Simulation summary

r2SCAN predicts that interstitial Ir in monoclinic HfO2 (P21/c) (net spin 0 μB at charge +3 and 1 μB at charge +2) (remark: a lower electronic state was found; from an extrapolated curve; such barriers missed their lab check, and real ones can be far lower) has a classical capture barrier from the configuration-coordinate curves (electron capture at charge +3) of 0.20 eV.

r2SCAN gives a V(Mo) center in molybdenite (MoS₂) (P6₃/mmc, no. 194) (N↑ − N↓ equivalent to 0 μB at q = 0 and 1 μB at q = -1) (remark: the spin is unsure; may be a broken-symmetry spin state; such barriers missed their lab check, and real ones can be far lower) a classical capture barrier from the configuration-coordinate curves (hole capture at charge -1) of 0.00 eV and a Marcus capture barrier (hole capture at charge -1) of 0.00 eV.

r2SCAN gives the Ge(Si)-V(Si) complex in Si (N↑ − N↓ equivalent to 0 μB at q = +2 and 1 μB at q = +1) (remark: one charge would lose its carrier to a band; such barriers missed their lab check, and real ones can be far lower) a classical capture barrier from the configuration-coordinate curves (hole capture at charge +1) of 0.17 eV and a Marcus capture barrier (hole capture at charge +1) of 0.13 eV.

DD-r²SCAN gives the C(Si)-V(Si) complex in zinc blende Si₀.₅Ge₀.₅ (ordered-alloy cell, N↑ − N↓ equivalent to 1 μB with defect charge +1 and 0 μB with defect charge 0) (remark: the same atoms are lower as another defect; the spin is unsure; may be a broken-symmetry spin state; from an extrapolated curve; such barriers missed their lab check, and real ones can be far lower) a classical capture barrier from the configuration-coordinate curves (hole capture at charge 0) of 0.00 eV.

r2SCAN gives a Mg(Hf) center in ordered Hf₀.₅Zr₀.₅O₂ (Pc, no. 7) (total spin moment of 1 μB in the +1 charge state and 0 μB in the 0 charge state, with a metastable structure in the 0 charge state) (remark: the same atoms are lower as another defect; the host also self-traps holes; from an extrapolated curve; such barriers missed their lab check, and real ones can be far lower) a classical capture barrier from the configuration-coordinate curves (hole capture at charge 0) of 0.18 eV and a Marcus capture barrier (hole capture at charge 0) of 0.21 eV.

r2SCAN predicts that S on O's site in α-Al2O3 (R-3c) (net spin 1 μB at charge +3 and 0 μB at charge +2, in a metastable form at charge +3) (remark: one charge is never the lowest (negative U); one charge would lose its carrier to a band; such barriers missed their lab check, and real ones can be far lower) has a classical capture barrier from the configuration-coordinate curves (hole capture at charge +2) of 0.43 eV.

r2SCAN predicts that a Pt(Ga) center in GaN (N↑ − N↓ equivalent to 2 μB at q = -1 and 1 μB at q = -2) (remark: the carrier changes its orbital on the way; one charge would lose its carrier to a band; from an extrapolated curve; such barriers missed their lab check, and real ones can be far lower) has a classical capture barrier from the configuration-coordinate curves (hole capture at charge -2) of 1.56 eV.

DD-r²SCAN predicts that a N(O) center in InGaZnO₄ (P2/m, no. 10) (ordered cation arrangement, at the O site with 2 Ga and 2 Zn nearest neighbours, mean distance 1.99 Å, net magnetization 1 μB in charge state +2 and 2 μB in charge state +1, metastable structure in charge state +1) (remark: one charge is never the lowest (negative U); such barriers missed their lab check, and real ones can be far lower) has a classical capture barrier from the configuration-coordinate curves (hole capture at charge +1) of 1.44 eV.